First-principles data

Task: estimate the r2SCAN+SOC result for tetragonal Tl2SeBr2Cl4 [I4/m].
Answer: spin splitting ΔE_VB 0.00 meV, linear spin-splitting coefficient for holes 0.00 eV Å, conduction band spin-splitting energy 0.00 meV and SOC-induced spin-splitting parameter α (conduction band) 0.00 eV Å

Task: estimate the r2SCAN+SOC result for SnN2I2 [C2/m].
Answer: spin splitting ΔE_VB 0.00 meV, linear spin-splitting coefficient for holes 0.00 eV Å, conduction band spin-splitting energy 0.00 meV and SOC-induced spin-splitting parameter α (conduction band) 0.00 eV Å

Q: What does r2SCAN+SOC give for tetragonal MgCN2 [I-42d]?
A: The spin splitting ΔE_VB is 1 meV and the conduction band spin-splitting energy is 0.00 meV.

Q: What does r2SCAN+SOC give for tetragonal CuHg2BS4 [I-4]?
A: The spin splitting ΔE_VB is 1 meV, the linear spin-splitting coefficient for holes is 0.10 eV Å and the conduction band spin-splitting energy is 0.00 meV.